First-principles data

## Nb_4 on clean Si(100)-p(2×2) with buckled dimers, lowest-lying isomer found, unreacted with the support
r2SCAN+rVV10 results
remark: this method missed its lab check; an atom lies within the surface; the flat form isn't level
energy per atom relative to the bulk metal: 0.58 eV
binding energy per atom against free atoms (positive if bound): 6.18 eV